First-principles data

## metallic rhodium, (111) facet, 8.8 Å film
vdW-DF-C09 results
surface energy per unit area: 2.82 J/m^2

## W2MoSi6 in Immm, (010) surface, 7.9 Å film
WC results
remark: doubtful: it includes the strain energy of another functional's geometry
surface energy per unit area: 2.59 J/m^2

## hafnium titanium silicide (HfTiSi₄) in Amm2, No. 38, (010) facet, 3.6 Å film
r²SCAN results
remark: doubtful: it includes the strain energy of another functional's geometry
surface energy per unit area: 2.09 J/m^2

## Li₂Mg₄CoAu intermetallic in R3̄m, No. 166, (112̄0) facet, 4.5 Å film
WC results
remark: doubtful: it includes the strain energy of another functional's geometry
surface energy per unit area: 1.03 J/m^2

## Bi3SbSe3Te3 in Cm, (010) surface, 6.3 Å film
PET-OMAD-S (machine-learned potential) results
surface energy per unit area: 0.38 J/m^2

## MnP-type platinum monosilicide, (010) facet, 5.5 Å film
PET-OMat-S (machine-learned potential) results
surface energy per unit area: 1.37 J/m^2

## cadmium zinc telluride (CdZn₂Te₃) in P3m1, No. 156, (112̄0) facet, 6.5 Å film
SevenNet-0 (machine-learned potential) results
surface energy per unit area: 0.20 J/m^2

## rutile germanium oxide, (101) facet, 9.7 Å film
DFT-LDA results
remark: doubtful: it includes the strain energy of another functional's geometry
surface energy per unit area: 1.91 J/m^2

## Ir₅CoAl₆ intermetallic in Cmmm, No. 65, (010) facet, 6.4 Å film
PET-OMat-S (machine-learned potential) results
surface energy per unit area: 1.83 J/m^2

## TiPtNiAl₃ intermetallic in Amm2, No. 38, (010) facet, 7.8 Å film
GGA-PBE results
remark: doubtful: it includes the strain energy of another functional's geometry
surface energy per unit area: 1.75 J/m^2

## wurtzite cadmium(II) selenide, (101̄0) facet, 14.9 Å film
PBE+D3(BJ) results
surface energy per unit area: 0.41 J/m^2

## TaP in I41md, (110) surface, 4.7 Å film
GGA-PBEsol results
remark: doubtful: it includes the strain energy of another functional's geometry
surface energy per unit area: 2.34 J/m^2